crystal & case & functional & remark & thermodynamic threshold energy at 0 K [eV] \\
\hline
gas-phase dissociative electron attachment e⁻ + C2HF3 → CF2=CH⁻ + F & parent molecule: trifluoroethylene & PBE0-D3(BJ)//ωB97X-D3(BJ) & not checked against measurements & 3.32 \\
gas-phase reaction e + ScOCl → ScCl + O⁺ + 2e & - & r²SCAN-D4//ωB97X-D3(BJ) & not checked against measurements; a ground state's spin is unsure & 20.93 \\
the gas-phase dissociative ionization e⁻ + c-C4H2F6 → C4HF6 (SMILES FC1(F)[CH]C(F)(F)C1(F)F) + H⁺ + 2 e⁻ & parent molecule: 1,1,2,2,3,3-hexafluorocyclobutane & ωB97M-V//ωB97X-D3(BJ) & - & 17.88 \\
the gas-phase ion-pair formation e⁻ + SiH3(NC4H8) → SiH3⁻ + NC4H8⁺ (rearranged) + e⁻ & ligand: pyrrolidino & CCSD(T)//ωB97X-D3(BJ) & not checked against measurements & 7.64 \\
BeI⁺ + I + 2e⁻ channel in electron ionization of gaseous BeI2 & - & B2GP-PLYP-D3(BJ)//ωB97X-D3(BJ) & not checked against measurements & 12.17 \\
ion-pair production in the gas phase (e + RhCl(NH2) → Rh(NH2)⁺ + Cl⁻ + e) & - & CCSD(T)//ωB97X-D3(BJ) & not checked against measurements; a ground state's spin is unsure & 7.48 \\
gas-phase dissociative ionization e⁻ + Si(NH2)(OMe)2 → Si(OMe)2⁺ + NH2 + 2 e⁻ & - & B2GP-PLYP-D3(BJ)//ωB97X-D3(BJ) & not checked against measurements & 10.87 \\
the gas-phase ion-pair formation e⁻ + IrCl3 → IrCl2⁺ + Cl⁻ + e⁻ & - & B2GP-PLYP-D3(BJ)//ωB97X-D3(BJ) & not checked against measurements & 8.87 \\
gas-phase dissociative electron attachment e⁻ + GaMe2(NSi2H6) → GaMe(NSi2H6) + CH3⁻ & - & B2GP-PLYP-D3(BJ)//ωB97X-D3(BJ) & not checked against measurements & 3.25 \\
gas-phase dissociative electron attachment e⁻ + WMe → W + CH3⁻ & - & CCSD(T)//ωB97X-D3(BJ) & not checked against measurements; a ground state's spin is unsure & 2.54 \\
the gas-phase dissociative electron attachment e⁻ + CuCl(NH2) → CuCl + NH2⁻ & - & r²SCAN-D4//ωB97X-D3(BJ) & not checked against measurements; the double hybrid and the other functionals disagree & 2.28 \\
CoF2⁺ + H + 2e⁻ channel in electron ionization of gaseous CoHF2 & - & ωB97M-V//ωB97X-D3(BJ) & not checked against measurements & 12.45 \\
gas-phase dissociative attachment (e + SnCl2(OH) → OH + SnCl2⁻) & - & B2GP-PLYP-D3(BJ)//ωB97X-D3(BJ) & not checked against measurements & 0.20 \\
electron-attachment-induced fragmentation of vapor-phase WO2 into WO⁻ and neutral O & - & B2GP-PLYP-D3(BJ)//ωB97X-D3(BJ) & not checked against measurements & 6.05 \\
the gas-phase dissociative electron attachment e⁻ + IrOBr2 → IrBr2 + O⁻ & - & CCSD(T)//ωB97X-D3(BJ) & not checked against measurements; some of this molecule's thresholds have a large triples correction & 2.96 \\
the gas-phase dissociative electron attachment e⁻ + SeMeBr → SeMe⁻ + Br & - & ωB97M-V//ωB97X-D3(BJ) & not checked against measurements & 0.43 \\